With PET-OMat-S (machine-learned potential), we obtain for InCrO2 [C2/m] (+0.75% biaxial strain in the (010) plane) an energy relative to the unstrained cell of 1.441 meV/atom and a mean in-plane stress, positive in tension of 2.185 GPa.
With r2SCAN, we obtain for RhIrSi2 [P2_1/m] ((010)-plane biaxial strain: +1%, cell clamped out of plane) an energy relative to the unstrained cell of 4.844 meV/atom and a mean in-plane stress, positive in tension of 5.563 GPa.
With PBEsol, we obtain for orthorhombic tridymite (SiO2) [C222_1] (under uniaxial strain of +2% in the [100] direction, other dimensions fixed) an energy relative to the unstrained cell of 0.865 meV/atom and a uniaxial stress, positive in tension of 1.232 GPa.
Calculations on Al3GaInSb5 [R3m] ((0001)-plane biaxial strain: +3%, cell clamped out of plane) with PBEsol yield an energy relative to the unstrained cell of 19.81 meV/atom and a mean in-plane stress, positive in tension of 3.239 GPa.